Calculated properties

adsorbed cyclo[C(CH3)CH(O)CHCHCH] → adsorbed methylcyclopentadienyl + adsorbed oxygen on Ir(100) was studied in optB88-vdW//rev-vdW-DF2 (remark: the same calculation in rev-vdW-DF2 missed its lab check), where its intrinsic activation energy of the surface step, from the adsorbed reactant equals 0.62 eV.
Within RPBE//rev-vdW-DF2, the reaction Rh(C2H4)2(acac)* → Rh(CH3C(O)CHC(CH2)O)(C2H4)2* + H* on Rh(211) precovered with 7.9 O per nm² (1.78 nm² cell, acac: acetylacetonate) (remark: the surface itself rearranges; the reactant is unbound in this method, so this means little) is found to have an intrinsic activation energy of the surface step, from the adsorbed reactant of 1.91 eV.
the reaction Rh(CH2CHCH2)(CO)2* → Rh(CH2CCH2)(CO)2* + H* on Si-terminated MnP-type RhSi(011) (axes b < a < c) precovered with 7.6 CH3 per nm² (1.58 nm² cell) was studied in optB88-vdW//rev-vdW-DF2 (remark: the same calculation in rev-vdW-DF2 missed its lab check on clean surfaces' barriers; the layer rearranges into a higher form than its reference, and a lower one may exist; the barrier may be far too high, as the path may not begin at the reactant's lowest pose; the search may have missed a lower arrangement of the layer; the barrier may be too low, as DFT didn't follow the whole path), where its intrinsic activation energy of the surface step, from the adsorbed reactant equals 1.94 eV.
HCOOH* → CHOH* + O*, Ru(10-15), 1.2 chd nm⁻² precoverage (1.69 nm² cell, chd: 1,3-cyclohexadiene) was studied in RPBE//rev-vdW-DF2, where its intrinsic activation energy of the surface step, from the adsorbed reactant equals 0.69 eV and its E_TS − E(separately adsorbed products) equals 1.51 eV.
the reaction Co(iPr-amd)2* → Co(CH3CH(CH3)NC(CH2)NCH(CH3)CH3)(iPr-amd)* + H* on Si-terminated CoSi2(111) precovered with 0.7 iPr-amd per nm² (1.49 nm² cell, iPr-amd: N,N'-diisopropylacetamidinate) was studied in RPBE//rev-vdW-DF2 (remark: the barrier may be far too high, as the path may not begin at the reactant's lowest pose; may be bound too weakly, as this method favours another spin; the reactant is unbound in this method, so this means little; the top lies below the separated reactants or products), where its intrinsic activation energy of the surface step, from the adsorbed reactant equals -0.95 eV.
Within rev-vdW-DF2, the reaction Mo(CO)6* → Mo(CO)5* + CO* on Si-terminated tetragonal MoSi2(112) precovered with 6.1 Cl per nm² (1.65 nm² cell) (remark: this method missed its lab check on clean surfaces' barriers; the surface itself rearranges; the search may have missed a lower arrangement of the layer; may include a further rebuilding of the surface) is found to have an intrinsic activation energy of the surface step, from the adsorbed reactant of 1.58 eV and an apparent activation barrier, referenced to the gas-phase reactant of 1.07 eV.
the decomposition of surface-bound (CH3)2NNH2 to surface-bound CH3N(CH2)NH2 and H on Mo(110) with 10.7 coadsorbed O atoms per nm² (cell cross-section 1.12 nm^2) was studied in r²SCAN+rVV10//rev-vdW-DF2 (remark: the same calculation in rev-vdW-DF2 missed its lab check on clean surfaces' barriers; the layer rearranges into a higher form than its reference, and a lower one may exist; the layer has a lower arrangement that the search missed; the barrier may be too high, as the path starts above the reactants' lowest state), where its intrinsic activation energy of the surface step, from the adsorbed reactant equals 1.62 eV.
the reaction PH3* → PH2* + H* on Al/Ru-terminated RuAl(110) was studied in rev-vdW-DF2 (remark: this method missed its lab check; the saddle is mainly another motion than the bond's breaking), where its intrinsic activation energy of the surface step, from the adsorbed reactant equals 0.07 eV and its apparent activation barrier, referenced to the gas-phase reactant equals -1.66 eV.
Cl atom transfer from adsorbed AlCl2 to the Al-terminated Ni2Al3(10-11) surface, leaving AlCl* was studied in r²SCAN+rVV10//rev-vdW-DF2 (remark: the same calculation in rev-vdW-DF2 missed its lab check), where its intrinsic activation energy of the surface step, from the adsorbed reactant equals 0.09 eV.
Within RPBE//rev-vdW-DF2, the reaction Si3H8* → SiH3SiH2SiH2* + H* on Si-terminated Mo3Si(110) precovered with 17.0 O per nm² (1.35 nm² cell) (remark: the surface itself rearranges; the layer rearranges into a lower form than its reference; an adsorbed state may be short-lived; it may split as it lands; the layer has a lower arrangement that the search missed; counts from the reactant's rearranged layer; the top may be too high, as its layer is in a higher form than the reactant's; the search may have missed a lower arrangement of the layer; may include a further rebuilding of the surface; a lower path, on which other bonds change too, may exist; the reactant is unbound in this method, so this means little) is found to have an intrinsic activation energy of the surface step, from the adsorbed reactant of 1.42 eV.
the reaction TiF3* → TiF2* + F* on Si/Ti-terminated Ti5Si3(0001) was studied in r²SCAN+rVV10//rev-vdW-DF2 (remark: the same calculation in rev-vdW-DF2 missed its lab check; run without spin, with rev-vdW-DF2's change with spin added; the program warned about an electronic state), where its intrinsic activation energy of the surface step, from the adsorbed reactant equals 0.66 eV.
Within RPBE//rev-vdW-DF2, the reaction dmap* → CH3N(CH3)CH2C(CH3)O* + H* on Al-terminated NiAl(100) (dmap: 1-dimethylamino-2-propoxide) (remark: the barrier may be too low, as DFT didn't follow the whole path) is found to have an intrinsic activation energy of the surface step, from the adsorbed reactant of 0.95 eV.
Within RPBE//rev-vdW-DF2, SiClF2* → SiF2* + Cl* on Si-terminated HfSi(210) (b < c < a) is found to have an intrinsic activation energy of the surface step, from the adsorbed reactant of 0.07 eV.
Within optB88-vdW//rev-vdW-DF2, the reaction Al(CH3)2(Cp)* → Al(CH3)2* + (Cp)* on Al-terminated θ-CuAl2(001) (remark: the same calculation in rev-vdW-DF2 missed its lab check; an adsorbate's ring lies on the surface, and has nearly left its metal; DFT didn't follow the whole path) is found to have an intrinsic activation energy of the surface step, from the adsorbed reactant of 0.09 eV.
Within optB88-vdW//rev-vdW-DF2, H atom transfer from adsorbed CNH2 to the Si-terminated Mo5Si3(110) surface, leaving CNH* (remark: the same calculation in rev-vdW-DF2 missed its lab check) is found to have an intrinsic activation energy of the surface step, from the adsorbed reactant of 1.55 eV.
the reaction Si2H6* → 2 SiH3* on Si-terminated tetragonal WSi2(112) precovered with 4.0 N(CH3)2 per nm² (cell cross-section 1.24 nm^2) was studied in rev-vdW-DF2 (remark: this method missed its lab check on clean surfaces' barriers; DFT didn't follow the whole path), where its intrinsic activation energy of the surface step, from the adsorbed reactant equals 1.20 eV, its E_TS − E(separately adsorbed products) equals 1.81 eV, its apparent activation barrier, referenced to the gas-phase reactant equals 0.86 eV and its transition-state destabilization relative to the clean surface, both energies referenced to the gas (positive = less stable) equals 0.70 eV.